Simulation summary

With PBEsol on r2SCAN geometries, we obtain for a vanadium substitutional on Ni in NiSi₂ [Fm-3m, no. 225] a magnetic moment of V of 0 μB.